| Crystal | Case | Method | Remark | Result |
|---|---|---|---|---|
| amorphous oxide with a metal composition of In:Ga:Zn = 2:1:2 | O atom (bonded to 1 In, 1 Ga and 1 Zn at 1.82 to 2.13 Å), defect-free, quenched sample 2 | r²SCAN | such values missed their lab check; a learned potential made the glass | quadrupole coupling C_Q of ¹⁷O 5.17 MHz; field-gradient asymmetry η 0.52 |
| amorphous oxide with a metal composition of In:Ga:Zn = 5:1:3 | O atom (bonded to 2 In and 2 Zn at 2.02 to 2.21 Å), defect-free, quenched sample 3 | HSE06 on r2SCAN geometries | such values missed their lab check; a learned potential made the glass; the sign means little, as η is near 1 | quadrupole coupling C_Q of ¹⁷O 2.33 MHz |
| amorphous InGaZnO4 of low density (5.24 g/cm³) | O atom (bonded to 1 In, 1 Ga and 1 Zn at 1.89 to 2.05 Å), defect-free, quenched sample 4 | HSE06 on r2SCAN geometries | such values missed their lab check; a learned potential made the glass | quadrupole coupling C_Q of ¹⁷O 5.00 MHz |
| amorphous In-Zn oxide (In:Zn = 1:5) | O atom (bonded to 4 Zn; 2.79 Å from the defect) at interstitial H (charge -1; as H on metal; nearest metals Zn at 1.7 Å, Zn at 1.9 Å, Zn at 2.3 Å, Zn at 2.6 Å and Zn at 3.1 Å) | HSE06 on r2SCAN geometries | such values missed their lab check; a learned potential made the glass; usually not the lowest form at this charge | quadrupole coupling C_Q of ¹⁷O 2.81 MHz |